## Au4Lu (I4/m)
DFT-r2SCAN results
energy of formation: -0.62 eV/atom

## In2BiSb3Te9 (Cm)
HSE06+D3 results
calculated smallest direct gap: 0.454 eV